Simulation summary

When an O atom (bonded to 3 Ga; 2.72 Å from the defect) at an O vacancy (charge +2; the missing O was bonded to 4 Ga; nearest metals Ga at 2.2 Å, Ga at 2.2 Å, Ga at 2.5 Å, Ga at 2.7 Å and Ga at 3.5 Å) in amorphous oxide of In and Ga in the atomic ratio 1:5 is calculated with LAK on r²SCAN geometries (remark: such values missed their lab check; a learned potential made the glass), the quadrupole coupling C_Q of ¹⁷O is 5.49 MHz.

When a Ga atom (neighbours O at 1.81, 1.81 and 1.87 Å; H at 1.66 Å; nearest metal Zn at 3.03 Å; 1.66 Å from the defect) at an O vacancy holding one H (charge +1; as H on metal; the missing O was bonded to 2 In and 1 Ga; nearest metals Ga at 2.0 Å, In at 2.1 Å, In at 2.7 Å, Ga at 3.0 Å and Zn at 3.3 Å) in amorphous InGaZnO4 of low density (5.53 g/cm³) is calculated with LAK ΔSCF on r²SCAN geometries (remark: not checked against measurements; a learned potential made the glass; without the cell's charged background, about 0.2 eV higher per unit of positive charge), the core-level Ga 2p binding-energy shift (relative to its element's mean in the defect-free film) is 0.15 eV.

When the post-reaction complex of the ligand exchange WCl₅ + AlI₃ → WCl₄I + AlClI₂ in the gas phase (doublet) is calculated with ωB97X-D3(BJ), the Al-Cl distance (bond that the reaction forms) is 2.24 Å and the Al-Cl Mayer bond order (bond that the reaction forms) is 0.73.

When one CO molecule in organosilicate glass (SiCOH) in porous form (methyl:Si = 2:3, cell formula Si₂₇C₁₈O₄₅H₅₄) (at one cell's bottleneck, centred 2.83 Å from the nearest atom of the undisturbed glass, closest contact C to H 2.77 Å) is calculated with r²SCAN on r²SCAN+rVV10 geometries (remark: not checked against measurements; the glass is a bond-switching model; the top is approximate, as no saddle converged), the barrier to permeation (highest point of the easiest path through the glass, relative to the free gas) is -0.03 eV and the barrier to diffusion (highest point of the easiest path through the glass, relative to the lowest site) is 0.09 eV.

We ran PBE0-D3(BJ)/SMD//B3LYP-D4 on the aqueous cleavage of the Si-N bond of Si(NH2)2(OH)-NHSiH3 (a cluster model of silicon nitride) by water (helped by acetic acid) (3 further explicit waters, etchant at 1 mol/L, associative path) (remark: this method missed its lab check) and found that its Gibbs energy of the reactant complex relative to the separated reactants (25 °C) is -5.0 kJ/mol, its Gibbs energy of the first transition state relative to the separated reactants (Si-O forms, 25 °C) is 18.7 kJ/mol, its Gibbs energy of the first intermediate relative to the separated reactants (adduct, 25 °C) is 6.4 kJ/mol, its Gibbs energy of the second intermediate relative to the separated reactants (adduct, 25 °C) is -6.0 kJ/mol, its Gibbs energy of the third transition state relative to the separated reactants (2 H transfers, 25 °C) is -5.8 kJ/mol and its Gibbs energy of the third intermediate relative to the separated reactants (adduct, 25 °C) is -46.2 kJ/mol.

When the Ca + Ti system (two neutral atoms in free space) (lowest electronic state found, relative to the separate atoms) is calculated with scalar-relativistic MP2 (remark: not checked against measurements), the interaction energy (0.6 Å apart) is 536.1 eV, the interaction energy (0.7 Å apart) is 318.6 eV, the interaction energy (0.8 Å apart) is 188.3 eV, the interaction energy (0.9 Å apart) is 119.2 eV, the interaction energy (1 Å apart) is 79.89 eV and the interaction energy (1.1 Å apart) is 52.75 eV.

When the reactant complex of the gas-phase reaction HfCp2Cl2 + SiH(NH2)3 → HfHCp2Cl + SiCl(NH2)3 (singlet; second reactant: a molecular model of a hydride on nitride; surface modeled: silicon nitride) is calculated with PW6B95-D3(BJ)//ωB97X-D3(BJ) (remark: not checked against measurements), the enthalpy at 298 K relative to the separated reactants is -31.8 kJ/mol.

We ran LC-ωPBE-D3(BJ)/SMD//B3LYP-D4 on the Si(NHSiH₃)₃-NH₂ + H₃PO₄ reaction in water (Si–N bond breaking, silicon nitride cluster model) (3 further explicit waters, etchant at 1 mol/L, associative path) (remark: this method missed its lab check) and found that its Gibbs energy of the reactant complex relative to the separated reactants (25 °C) is -7.1 kJ/mol, its Gibbs energy of the first transition state relative to the separated reactants (Si-O forms, 25 °C) is 14.9 kJ/mol, its Gibbs energy of the first intermediate relative to the separated reactants (adduct, 25 °C) is -27.6 kJ/mol, its Gibbs energy of the second transition state relative to the separated reactants (H transfer, 25 °C) is -26.5 kJ/mol, its Gibbs energy of the second intermediate relative to the separated reactants (adduct, 25 °C) is -39.0 kJ/mol and its Gibbs energy of the third transition state relative to the separated reactants (Si-N breaks, 25 °C) is -6.4 kJ/mol.

We ran vdW-DF2 on pyrrolidine adsorbed on bare Cu(111) (coverage 1.14 per nm², intact) and found that its shortest bond from adsorbate N to surface Cu is 2.27 Å.

When Cr-doped polar orthorhombic Hf₀.₅Zr₀.₅O₂ (Pca2₁) with Cr on 18.8% of cation sites and charge-compensating vacancies on 4.69% of O sites (stress-free, one quasi-random Hf13Zr13Cr6O61 cell) is calculated with r²SCAN+rVV10 (remark: the cell is held, and may deform if free), the mean static permittivity (at fixed strain) is 23.2, the static permittivity along the long axis a (at fixed strain) is 20.9, the static permittivity along b (at fixed strain) is 23.2 and the static permittivity along the polar axis c (at fixed strain) is 25.4.

When a shorted capacitor of tetragonal (P4mm) BaTiO3 (001) between RuO2-ended SrRuO3(001) electrodes (17 cation planes thick, ending in BaO, cubic perovskite SrRuO3 strained to fit the film, abrupt single-domain model, with Ca in place of all the outermost cations at its top interface, polarized toward the top interface) is calculated with LDA on r²SCAN+rVV10 geometries (remark: not checked against measurements; sensitive to spin; a band edge may be pinned at the Fermi level; sensitive to spin in the reference capacitor), the shift of the top interface's electron barrier from the stoichiometric interface's is 0.06 eV.

When Mg-doped polar orthorhombic ZrO₂ (Pca2₁) with Mg on 9.38% of cation sites and charge-compensating vacancies on 4.69% of O sites (stress-free, one quasi-random Zr29Mg3O61 cell, uniform polarization reversal through the tetragonal structure) is calculated with DFT (r2SCAN) (remark: not checked against measurements; a more distorted form of the stress-free polar phase is lower; probably an upper bound), the switching barrier is 18.6 meV per formula unit.

We ran r²SCAN on HSE06 geometries on Au_Zn in B4 zinc oxide (charge +2, spin 1/2, about Cs symmetry, nucleus: Zn with 4 O at 1.94 to 2.01 Å, 2.01 Å from the atom with the most spin, mean of 2 alike) and found that its quadrupole coupling eQVzz/h of ⁶⁷Zn is 13.1 MHz and its net spin on the atom (in its Voronoi cell) is 0.014 electrons.

When F on As's site in zinc-blende AlAs in F-43m (charge +2, F relaxed off the site, no free-carrier scattering, 1e20 defects/cm³) is calculated with PBEsol (partly with r²SCAN force constants) + T-matrix and Boltzmann transport (remark: the same calculation in r2SCAN missed its lab check on dopants that give free carriers; the defect's scattering is probably a little low), the mean phonon-defect scattering rate from the force-constant change alone (0.5 THz) is 0.11 ns⁻¹, the mean phonon-defect scattering rate from the force-constant change alone (1 THz) is 2.5 ns⁻¹, the mean phonon-defect scattering rate from the force-constant change alone (1.5 THz) is 27 ns⁻¹, the mean phonon-defect scattering rate from the force-constant change alone (2 THz) is 150 ns⁻¹, the mean phonon-defect scattering rate from the force-constant change alone (3 THz) is 110 ns⁻¹ and the mean phonon-defect scattering rate from the force-constant change alone (4 THz) is 110 ns⁻¹.

We ran binary-encounter-Bethe (BEB) theory on Hartree-Fock orbitals with an ωB97M-V threshold on gaseous n-C4H10 (name: butane) (remark: not checked against measurements) and found that its total electron-impact ionization cross section at 100 eV is 11.0 Å², its total electron-impact ionization cross section at 200 eV is 8.69 Å², its total electron-impact ionization cross section at 500 eV is 5.06 Å² and its total electron-impact ionization cross section at 1000 eV is 3.06 Å².

When an O atom (bonded to 2 In and 1 Ga; 3.61 Å from the defect) at an O vacancy holding one H (charge +1; as H on metal; the missing O was bonded to 2 In and 2 Zn; nearest metals Zn at 1.8 Å, In at 2.1 Å, In at 2.5 Å, Zn at 2.6 Å and In at 3.1 Å) in amorphous 3:1:2 indium-gallium-zinc oxide is calculated with DFT (r2SCAN) (remark: not checked against measurements; a learned potential made the glass; without the cell's charged background, about 0.2 eV higher per unit of positive charge; with the core hole its sign may differ), the initial-state O 1s binding-energy shift (relative to its element's mean in the defect-free film) is -0.30 eV and the initial-state O 1s binding-energy shift (relative to the same atom without the defect) is -0.06 eV.